Computed values

DFT-PBE gives NiPdGeSi (Pm) (1 + 1 superlattice) a mean distance from Pd to its 6 nearest neighbours of 2.546 Å and a mean distance from Ni to its 6 nearest neighbours of 2.426 Å.